{"formula": "amorphous SiO2 with 4.1 OH/nm²", "case": "bis(ethylcyclopentadienyl)ruthenium adsorbed on a full inhibitor layer of 1,3-dimethylimidazol-2-ylidene (bound by IMe + H* → C5H9N2*; 0.7 per nm²), supercell area of 1.45 nm²", "xc": "transition-state theory on HSE06-D3(BJ)//r2SCAN+rVV10", "remark": "not checked against measurements; one patch of a glass that a learned potential made; the slab has a lower form; with estimated vibrations", "Arrhenius parameter Ea of molecular desorption at 250 °C [eV]": 1.03, "150 °C rate constant for desorption as the intact molecule, as log10(k/s⁻¹)": 6.0, "250 °C rate constant for desorption as the intact molecule, as log10(k/s⁻¹)": 8.3, "350 °C rate constant for desorption as the intact molecule, as log10(k/s⁻¹)": 9.9}